Computed values

Crystal & System & Method & Remark & Reactive adsorption energy from the gas (negative if exothermic) [eV] \\
\hline
NH2 adsorbed on Si(100)-(2×1), with one NH2 and one H on each dimer, and every NH2 on the same side of the row & coverage 0.85 per nm², reacted: its N on 2 Si, inserted into a surface bond, and in the surface 1 Si-Si bond opened & r²SCAN+rVV10 & not checked against measurements; electrons probably enter the slab's conduction band, so it's sensitive to the cell and method; other products may be lower & -2.37 \\
MeCHO adsorbed on α-cristobalite SiO2(101) with 4.9 single silanols per nm² & coverage 0.61 per nm², reacted: C2H5O2 (with OH from the surface, on Si) & ωB97M-V//r²SCAN+rVV10 & the same calculation in r2SCAN+rVV10 missed its lab check; other products may be lower & -0.88 \\